{"formula": "Sr2TiSnO6", "sg": "I4/m", "case": "-1.6% uniaxial strain along [100]", "xc": "MACE-MPA-0 (machine-learned potential)", "lowest optical phonon frequency at Γ (imaginary shown as negative) [cm-1]": -40.95}
{"formula": "SnSi5", "sg": "P3m1, No. 156", "xc": "PET-OMAD-S (machine-learned potential)", "lowest optical phonon frequency at Γ (imaginary shown as negative) [cm-1]": 57.85}
{"formula": "CrNaTe2", "sg": "R-3m, No. 166", "xc": "SevenNet-0 (machine-learned potential)", "lowest optical phonon frequency at Γ (imaginary shown as negative) [cm-1]": 84.39}
{"formula": "rock-salt SnS", "case": "biaxially strained by +2% in the (001) plane, cell otherwise fixed", "xc": "GGA-PBEsol", "lowest optical phonon frequency at Γ (imaginary shown as negative) [cm-1]": -40.14}